Simulation summary

transition-state theory on optB88-vdW//r²SCAN+rVV10 (no better than guessing on published processes) run on clean Ru(0001) surface versus an a-TiO2 surface with 4.1 OH groups per nm², initial uptake of (1-ethyl-1,4-cyclohexadiene)(ethylbenzene)ruthenium with no inhibitor, at 10 Pa precursor (remark: r2SCAN+rVV10 missed its lab check on sticking probabilities; first steps on ideal surfaces, not a film's selectivity; one patch of a glass that a learned potential made; the limits are for a further step that takes 1 s or no time; this approach missed its lab check on selectivity; uptake on Ru(0001) may be too high; uptake on TiO2 is rough) finished: lower bound on log10 of the ratio of uptake rates, Ru(0001) to TiO2, at 250 °C = 0.0, lower bound on log10 of the ratio of uptake rates, Ru(0001) to TiO2, at 350 °C = 0.3, upper limit of log10 of the uptake rate on Ru(0001) over that on TiO2 at 250 °C = 4.2, upper limit of log10 of the uptake rate on Ru(0001) over that on TiO2 at 350 °C = 5.8